| crystal | case | theory | remark | result |
|---|---|---|---|---|
| Cl atom loss from the rearranged gas-phase CuCl(NH2)⁺ ion to give Cu(NH2)⁺ | - | ωB97M-V//ωB97X-D3(BJ) | not checked against measurements; the double hybrid and the other functionals disagree | dissociation energy (T = 0 K) 2.34 eV |
| 4-layer WSe2 with mixed 3R/2H stacking (AbA BcB CbC AcA) | stacking written from the bottom layer up, anion sites capitalized | HSE06 on r2SCAN+rVV10 geometries | not checked against measurements | wavefunction weight on layer 1 from the bottom at the conduction band edge E_c 16 %; wavefunction weight on layer 2 from the bottom at the conduction band edge E_c 34 %; wavefunction weight on layer 3 from the bottom at the conduction band edge E_c 34 %; wavefunction weight on layer 4 from the bottom at the conduction band edge E_c 16 % |